Simulation summary

We ran r2SCAN on SbP<sub>4</sub>O<sub>12</sub> [#2] and found that its hole mass along an axis tilted 4° from [101] is 5.8 m_e and its hole mass along an axis tilted 9° from [110] is 25 m_e.
We ran r2SCAN shifted to the HSE06 gap with spin–orbit coupling on Al<sub>2</sub>Pb<sub>3</sub>F<sub>12</sub> [#14] and found that its refractive index at 589 nm normal to the bc plane is 1.70, its refractive index for 589 nm light polarised parallel to the c-axis is 1.71 and its b-axis refractive index at 589 nm is 1.72.